Relaxed structures from a DFT study of In on Ga's site at the P core of the 30° Shockley partial in GaP (F-43m)

They can include metastable forms and reference structures, such as a clean host or a free molecule. Learned potentials proposed many of the starting structures, and made any amorphous part.

The defect in the dipole's cell (Ga287InP288), relaxed in r2SCAN:
576
Lattice="20.6184 -18.908 0.9328 19.5518 18.908 -0.8187 0 0 15.4207" pbc="T T T"
P 12.015 9.052 -0.348
Ga 27.62 9.824 -0.271
P 16.531 5.895 -0.179
Ga 25.439 6.669 -0.195
P 18.738 9.032 -0.157
P 25.409 9.026 -0.198
Ga 14.261 9.828 -0.226
P 14.286 12.193 -0.199
Ga 23.286 3.528 -0.093
P 23.221 5.886 -0.145
Ga 18.764 6.673 -0.145
Ga 20.966 9.813 -0.149
P 20.966 12.173 -0.114
Ga 16.529 12.971 -0.125
Ga 23.187 12.956 -0.139
P 23.207 15.316 -0.064
Ga 21.182 0.383 0.042
P 16.592 15.332 -0.041
Ga 18.832 16.133 -0.014
Ga 14.64 0.391 0.063
Ga 25.828 -2.745 0.227
P 12.516 -0.498 0.236
Ga 12.506 -2.846 0.304
P 30.427 -3.446 0.386
Ga 10.315 -6.068 0.463
Ga 30.408 -5.832 0.478
P 10.347 -3.755 0.481
P 8.067 -6.743 0.578
Ga 5.857 -2.793 0.699
Ga 32.695 -2.7 0.826
P 5.878 -0.414 0.854
Ga 3.737 0.427 0.946
P 39.642 -0.407 1.064
Ga 37.438 0.395 1.12
P 32.869 -0.355 1.229
P 4.053 2.775 1.159
Ga 6.324 3.545 1.221
P 6.382 5.908 1.318
Ga 33.165 3.602 1.443
P 33.201 5.951 1.479
Ga 8.632 6.678 1.499
P 10.978 2.689 1.605
P 30.953 2.886 1.61
Ga 28.759 6.726 1.613
P 28.743 9.071 1.636
Ga 10.893 9.865 1.555
P 9.193 -0.619 1.676
Ga 13.207 3.526 1.721
P 13.158 5.89 1.651
P 26.559 5.9 1.724
Ga 15.398 6.676 1.733
P 15.384 9.039 1.714
Ga 24.299 9.807 1.739
P 17.722 2.745 1.834
P 24.406 2.747 1.838
Ga 19.947 3.53 1.846
Ga 26.615 3.538 1.776
P 19.883 5.887 1.79
Ga 22.108 6.669 1.783
P 22.078 9.027 1.774
Ga 17.621 9.819 1.768
P 17.635 12.181 1.804
P 24.292 12.165 1.771
Ga 19.865 12.967 1.824
P 28.888 -0.39 1.881
Ga 24.537 0.388 1.934
P 19.914 15.329 1.907
Ga 22.139 16.129 1.892
P 15.67 -0.402 2.039
P 22.325 -0.404 1.969
Ga 11.294 0.363 2.017
Ga 17.875 0.391 1.994
P 18.011 -16.144 2.122
Ga 20.232 -15.344 2.091
P 20.235 -3.545 2.104
Ga 15.784 -2.763 2.135
Ga 22.459 -2.76 2.107
P 20.296 -12.984 2.165
Ga 15.864 -12.185 2.223
Ga 22.527 -12.196 2.174
P 15.869 -9.83 2.246
P 22.55 -9.834 2.201
Ga 24.785 -9.05 2.243
Ga 18.089 -9.046 2.203
P 18.069 -6.688 2.187
P 24.778 -6.688 2.217
Ga 20.292 -5.903 2.17
P 13.586 -3.588 2.241
P 26.974 -3.533 2.196
Ga 29.206 -2.708 2.237
Ga 30.941 0.628 2.242
Ga 13.62 -5.941 2.274
Ga 27.014 -5.894 2.286
Ga 9.187 -2.908 2.338
P 29.276 -9.853 2.39
Ga 11.419 -9.083 2.377
P 11.407 -6.734 2.408
P 31.533 -6.663 2.44
Ga 6.954 -5.967 2.519
P 6.968 -3.616 2.573
Ga 33.786 -5.909 2.651
P 33.839 -3.548 2.735
Ga 7.196 0.387 2.657
Ga 36.104 -2.777 2.828
P 2.718 -0.409 2.876
Ga 0.524 0.404 2.926
P 36.338 -0.419 3.031
Ga 34.145 0.362 3.127
P 7.492 2.71 3.135
P 34.248 2.753 3.328
P 9.771 5.837 3.45
Ga 32.098 6.717 3.428
Ga 9.774 3.444 3.461
Ga 29.887 3.694 3.549
P 29.858 6.018 3.541
P 12.014 9.044 3.508
Ga 12.01 6.664 3.553
Ga 14.257 9.828 3.63
Ga 27.632 9.83 3.581
P 14.347 2.739 3.692
P 27.727 2.757 3.697
Ga 16.586 3.527 3.741
P 16.526 5.887 3.677
P 23.229 5.89 3.708
Ga 18.76 6.67 3.71
Ga 25.447 6.68 3.657
P 18.739 9.031 3.698
P 25.416 9.038 3.656
Ga 20.968 9.816 3.706
P 14.277 12.195 3.659
P 20.978 12.179 3.74
Ga 16.52 12.97 3.734
Ga 23.203 12.967 3.715
Ga 27.803 0.374 3.825
P 21.075 2.744 3.782
Ga 23.29 3.531 3.759
P 16.574 15.331 3.825
P 23.253 15.332 3.787
Ga 18.811 16.129 3.847
P 19.015 -0.404 3.91
P 25.607 -0.403 3.901
Ga 14.477 0.388 3.926
Ga 21.218 0.388 3.89
P 21.329 -16.137 4.014
Ga 23.567 -15.338 4.026
Ga 19.12 -2.761 4.025
P 12.233 -0.425 4.045
Ga 16.903 -15.351 4.067
P 16.963 -12.987 4.134
P 23.638 -12.978 4.106
Ga 19.183 -12.197 4.101
P 19.2 -9.834 4.128
Ga 21.427 -9.049 4.125
P 21.412 -6.689 4.106
Ga 16.958 -5.911 4.118
Ga 23.643 -5.907 4.129
P 16.908 -3.553 4.057
P 23.589 -3.549 4.057
Ga 12.443 -2.781 4.143
Ga 25.818 -2.753 4.09
Ga 25.88 -12.196 4.168
P 25.914 -9.829 4.185
Ga 14.763 -9.062 4.189
P 14.746 -6.71 4.183
P 28.17 -6.661 4.24
P 30.441 -3.442 4.237
P 12.548 -9.849 4.273
Ga 28.157 -9.037 4.29
Ga 10.264 -5.913 4.325
Ga 30.413 -5.829 4.331
P 10.227 -3.525 4.345
P 8.061 -6.724 4.433
Ga 5.931 -2.793 4.547
Ga 32.731 -2.732 4.669
P 6.171 -0.425 4.651
Ga 31.01 0.624 4.722
Ga 3.93 0.398 4.761
P 39.574 -0.409 4.94
Ga 37.375 0.398 5.006
P 4.086 2.761 5.003
P 33.06 -0.412 5.075
Ga 6.343 3.534 5.059
P 6.392 5.901 5.16
Ga 33.186 3.607 5.279
P 33.209 5.954 5.336
Ga 8.642 6.666 5.339
P 30.989 2.869 5.427
Ga 10.893 9.865 5.408
P 10.939 2.672 5.489
P 13.148 5.876 5.51
Ga 28.755 6.735 5.492
P 28.742 9.079 5.499
Ga 13.191 3.506 5.586
Ga 26.607 3.544 5.612
P 19.886 5.888 5.643
P 26.555 5.905 5.579
Ga 15.392 6.668 5.588
Ga 22.11 6.669 5.635
P 15.382 9.032 5.567
P 22.078 9.027 5.629
Ga 17.62 9.815 5.622
Ga 24.299 9.806 5.594
P 24.289 12.162 5.631
P 29.065 -0.339 5.727
P 17.73 2.746 5.685
P 24.4 2.747 5.694
Ga 19.953 3.53 5.698
P 17.638 12.177 5.655
Ga 19.869 12.967 5.675
Ga 22.149 16.135 5.731
P 15.679 -0.408 5.822
P 22.308 -0.406 5.841
Ga 17.883 0.391 5.806
Ga 24.509 0.389 5.815
P 19.923 15.329 5.751
P 17.996 -16.142 5.982
Ga 20.22 -15.342 5.95
P 20.291 -12.981 6.022
Ga 22.52 -12.188 6.032
P 18.07 -6.689 6.048
Ga 20.292 -5.905 6.029
P 13.582 -3.575 6.046
P 20.235 -3.547 5.966
P 26.995 -3.514 6.048
Ga 15.785 -2.766 5.971
Ga 22.457 -2.762 5.966
Ga 11.172 0.363 6.031
Ga 15.871 -12.186 6.078
P 15.874 -9.833 6.108
P 22.549 -9.827 6.057
Ga 18.092 -9.047 6.062
Ga 24.786 -9.043 6.1
P 24.785 -6.679 6.072
Ga 13.621 -5.933 6.106
Ga 27.023 -5.879 6.139
Ga 29.234 -2.675 6.085
P 29.279 -9.861 6.238
Ga 11.421 -9.084 6.2
P 11.411 -6.736 6.2
P 31.53 -6.663 6.296
Ga 6.951 -5.974 6.385
Ga 9.158 -2.891 6.387
Ga 33.781 -5.907 6.516
P 6.949 -3.626 6.465
P 33.826 -3.545 6.614
Ga 36.087 -2.766 6.696
P 2.761 -0.401 6.661
Ga 0.557 0.404 6.731
Ga 7.079 0.41 6.694
P 36.267 -0.403 6.929
P 7.459 2.741 7.01
P 9.154 -0.596 7.061
Ga 34.057 0.421 7.05
P 34.236 2.785 7.195
Ga 9.755 3.471 7.331
P 9.763 5.854 7.306
Ga 32.09 6.724 7.282
Ga 29.894 3.591 7.384
P 29.874 5.95 7.387
Ga 12.008 6.671 7.408
P 12.015 9.049 7.361
Ga 27.622 9.829 7.439
P 14.374 2.743 7.544
P 27.709 2.774 7.542
P 16.534 5.897 7.531
Ga 25.441 6.672 7.515
P 25.412 9.029 7.512
Ga 14.26 9.826 7.483
P 14.286 12.191 7.511
Ga 27.881 0.421 7.619
P 21.072 2.742 7.64
Ga 16.6 3.54 7.593
Ga 23.288 3.53 7.617
P 23.223 5.888 7.565
Ga 18.766 6.675 7.564
P 18.74 9.034 7.553
Ga 20.968 9.815 7.561
P 20.969 12.175 7.596
Ga 16.528 12.971 7.585
Ga 23.19 12.959 7.571
P 23.212 15.319 7.645
P 25.667 -0.391 7.729
Ga 21.188 0.385 7.75
P 16.592 15.331 7.67
Ga 18.833 16.133 7.697
P 12.479 -0.446 7.817
P 18.977 -0.401 7.764
Ga 14.634 0.397 7.75
P 21.338 -16.138 7.859
Ga 16.903 -15.347 7.931
Ga 23.576 -15.341 7.867
P 16.891 -3.548 7.911
P 23.599 -3.542 7.911
Ga 19.107 -2.759 7.879
Ga 25.829 -2.744 7.938
P 16.963 -12.984 7.994
P 23.642 -12.98 7.952
Ga 19.184 -12.195 7.96
Ga 25.886 -12.204 8.014
P 19.204 -9.834 7.985
P 25.915 -9.835 8.036
Ga 14.751 -9.058 8.041
Ga 21.43 -9.047 7.983
P 14.73 -6.702 8.031
P 21.418 -6.687 7.963
Ga 16.947 -5.907 7.972
Ga 23.648 -5.902 7.985
Ga 12.497 -2.813 7.986
P 12.528 -9.828 8.128
Ga 28.156 -9.039 8.137
P 28.167 -6.663 8.093
P 30.426 -3.445 8.096
Ga 10.318 -6.06 8.169
Ga 30.408 -5.831 8.186
P 10.348 -3.744 8.178
P 8.071 -6.738 8.287
Ga 5.864 -2.789 8.407
Ga 32.694 -2.7 8.536
P 5.909 -0.41 8.546
Ga 3.759 0.426 8.647
P 39.642 -0.407 8.776
Ga 37.439 0.395 8.832
P 32.868 -0.355 8.94
P 4.056 2.775 8.866
Ga 6.324 3.549 8.926
P 6.383 5.912 9.024
Ga 33.164 3.602 9.154
P 33.201 5.951 9.19
Ga 8.633 6.686 9.191
P 9.219 -0.598 9.325
P 10.985 2.707 9.315
P 30.953 2.886 9.32
Ga 28.759 6.728 9.323
P 28.744 9.074 9.345
Ga 10.894 9.868 9.261
Ga 13.216 3.536 9.43
P 13.163 5.898 9.36
P 26.56 5.901 9.434
Ga 15.403 6.681 9.444
P 15.387 9.043 9.424
Ga 24.302 9.812 9.449
P 17.727 2.748 9.544
P 24.406 2.747 9.548
Ga 26.615 3.539 9.487
P 19.886 5.89 9.5
Ga 22.11 6.671 9.493
P 22.081 9.03 9.484
Ga 17.623 9.822 9.478
P 17.637 12.183 9.514
P 24.296 12.17 9.48
Ga 19.868 12.969 9.534
P 28.888 -0.39 9.592
Ga 24.536 0.389 9.646
Ga 19.95 3.532 9.556
P 19.918 15.331 9.616
Ga 22.144 16.13 9.6
P 15.675 -0.402 9.721
P 22.325 -0.403 9.681
Ga 11.316 0.38 9.653
Ga 17.878 0.393 9.689
P 18.011 -16.144 9.834
Ga 20.233 -15.344 9.802
P 20.235 -3.544 9.816
Ga 15.785 -2.763 9.839
Ga 22.459 -2.76 9.818
P 20.296 -12.983 9.876
Ga 15.864 -12.185 9.935
Ga 22.527 -12.196 9.885
P 22.55 -9.834 9.912
Ga 18.089 -9.046 9.914
P 18.069 -6.687 9.898
P 24.779 -6.688 9.928
Ga 20.292 -5.903 9.881
P 13.584 -3.582 9.92
P 26.974 -3.533 9.907
Ga 29.206 -2.707 9.948
P 15.87 -9.829 9.958
Ga 24.785 -9.05 9.953
Ga 13.619 -5.937 9.969
Ga 27.014 -5.893 9.996
Ga 9.194 -2.885 10.029
Ga 30.941 0.628 9.953
P 29.276 -9.847 10.09
Ga 11.419 -9.076 10.087
P 11.406 -6.725 10.117
P 31.534 -6.661 10.149
Ga 6.959 -5.959 10.228
P 6.977 -3.606 10.281
Ga 7.22 0.398 10.349
Ga 33.787 -5.908 10.36
P 33.839 -3.546 10.445
Ga 36.104 -2.776 10.538
P 2.732 -0.408 10.579
Ga 0.534 0.403 10.632
P 36.338 -0.418 10.741
Ga 34.145 0.362 10.837
P 7.496 2.722 10.84
P 34.249 2.753 11.038
Ga 9.764 3.499 11.143
P 9.767 5.875 11.144
Ga 32.097 6.72 11.138
P 12.016 9.055 11.216
Ga 29.886 3.696 11.259
P 29.858 6.019 11.251
Ga 12.015 6.679 11.259
Ga 14.26 9.834 11.339
Ga 27.633 9.833 11.291
P 14.354 2.746 11.401
P 27.727 2.757 11.407
P 16.53 5.893 11.387
P 23.229 5.891 11.419
Ga 18.764 6.674 11.42
Ga 25.447 6.681 11.367
P 18.742 9.034 11.408
P 25.417 9.039 11.366
Ga 20.971 9.818 11.416
P 14.279 12.2 11.369
P 20.98 12.181 11.45
Ga 16.522 12.973 11.444
Ga 23.205 12.969 11.425
Ga 27.802 0.375 11.536
P 21.075 2.744 11.493
Ga 16.591 3.533 11.451
Ga 23.289 3.531 11.47
P 16.576 15.334 11.535
P 23.257 15.335 11.497
P 12.305 -0.452 11.626
P 19.005 -0.401 11.617
P 25.606 -0.404 11.612
Ga 14.511 0.394 11.611
Ga 21.211 0.387 11.599
Ga 18.814 16.131 11.556
P 21.332 -16.137 11.724
Ga 23.57 -15.339 11.734
Ga 19.116 -2.759 11.734
Ga 16.904 -15.35 11.778
P 16.963 -12.985 11.846
P 23.641 -12.978 11.816
Ga 19.184 -12.196 11.812
P 19.2 -9.833 11.839
Ga 21.427 -9.048 11.836
P 21.412 -6.688 11.818
Ga 16.955 -5.908 11.827
Ga 23.643 -5.907 11.841
P 16.903 -3.549 11.766
P 23.588 -3.548 11.768
Ga 12.453 -2.796 11.83
Ga 25.818 -2.753 11.801
Ga 25.883 -12.196 11.876
P 25.916 -9.829 11.894
Ga 14.761 -9.055 11.897
P 14.741 -6.701 11.887
P 28.171 -6.661 11.949
P 30.442 -3.442 11.947
P 12.547 -9.845 11.982
Ga 28.158 -9.038 11.997
Ga 10.262 -5.897 12.034
Ga 30.414 -5.829 12.04
P 8.062 -6.719 12.142
P 10.222 -3.5 12.054
Ga 5.936 -2.79 12.255
Ga 32.732 -2.731 12.379
P 6.188 -0.421 12.354
Ga 31.01 0.625 12.432
Ga 3.939 0.398 12.467
P 39.579 -0.408 12.646
Ga 37.379 0.398 12.714
P 4.089 2.761 12.713
P 33.06 -0.412 12.785
Ga 6.345 3.536 12.77
P 6.394 5.903 12.87
Ga 33.186 3.608 12.989
P 33.208 5.955 13.046
Ga 8.64 6.675 13.049
P 30.989 2.87 13.137
Ga 10.894 9.868 13.119
P 10.924 2.819 13.16
P 13.16 5.903 13.219
Ga 28.754 6.736 13.202
P 28.741 9.08 13.209
Ga 13.202 3.541 13.288
Ga 26.606 3.543 13.323
P 26.555 5.905 13.29
Ga 15.401 6.683 13.299
Ga 22.108 6.667 13.346
P 15.387 9.044 13.277
P 22.076 9.024 13.339
Ga 17.625 9.821 13.332
Ga 24.296 9.801 13.305
P 24.283 12.156 13.341
P 29.066 -0.34 13.437
P 17.727 2.746 13.397
P 24.398 2.747 13.404
Ga 19.95 3.529 13.41
P 19.885 5.887 13.354
P 17.641 12.182 13.366
Ga 19.871 12.97 13.385
Ga 22.15 16.136 13.441
P 15.669 -0.405 13.537
Ga 17.875 0.39 13.52
Ga 24.505 0.388 13.526
P 19.925 15.331 13.461
P 22.302 -0.406 13.551
P 17.997 -16.142 13.692
Ga 20.223 -15.342 13.66
P 20.292 -12.981 13.732
Ga 22.522 -12.189 13.742
Ga 20.289 -5.904 13.74
P 20.231 -3.545 13.677
Ga 15.78 -2.764 13.682
Ga 22.454 -2.762 13.677
In 11.152 0.371 13.724
Ga 15.87 -12.182 13.788
P 15.871 -9.827 13.817
P 22.551 -9.828 13.767
Ga 18.09 -9.044 13.772
Ga 24.788 -9.043 13.811
P 18.066 -6.686 13.758
P 24.786 -6.68 13.783
Ga 13.618 -5.928 13.815
P 13.576 -3.569 13.756
P 26.996 -3.516 13.759
Ga 29.235 -2.675 13.796
P 29.279 -9.854 13.949
Ga 11.419 -9.079 13.909
P 11.407 -6.73 13.908
Ga 27.024 -5.881 13.85
P 31.531 -6.66 14.007
Ga 6.944 -5.985 14.095
Ga 9.141 -2.914 14.117
Ga 33.782 -5.906 14.226
P 6.935 -3.641 14.176
P 33.827 -3.543 14.324
Ga 36.088 -2.765 14.405
P 2.763 -0.4 14.368
Ga 0.559 0.404 14.438
Ga 7.04 0.41 14.425
P 36.269 -0.402 14.638
P 7.454 2.738 14.722
Ga 34.058 0.421 14.76
P 9.062 -0.646 14.858
P 34.236 2.785 14.904
Ga 9.742 3.496 15.047
P 9.757 5.873 15.027
Ga 32.089 6.725 14.991
Ga 29.893 3.591 15.094
P 29.873 5.95 15.097
Ga 12.009 6.675 15.121
Ga 27.88 0.421 15.329
P 14.362 2.737 15.252
P 27.709 2.774 15.252
Ga 16.592 3.537 15.303
P 25.667 -0.392 15.438
P 21.069 2.741 15.351
P 18.968 -0.401 15.48
P 21.339 -16.138 15.569
Ga 16.903 -15.346 15.64
Ga 23.577 -15.342 15.577
P 16.886 -3.545 15.623
P 23.598 -3.542 15.62
Ga 19.103 -2.758 15.591
P 16.962 -12.983 15.703
P 23.644 -12.981 15.662
Ga 19.184 -12.195 15.669
Ga 25.888 -12.206 15.726
P 19.203 -9.833 15.694
P 25.917 -9.836 15.748
Ga 21.43 -9.047 15.692
P 14.725 -6.695 15.745
P 21.417 -6.687 15.672
Ga 16.943 -5.905 15.684
Ga 23.648 -5.902 15.694
P 12.527 -9.827 15.837
Ga 14.749 -9.053 15.752
P 28.168 -6.665 15.806
Ga 28.158 -9.043 15.853
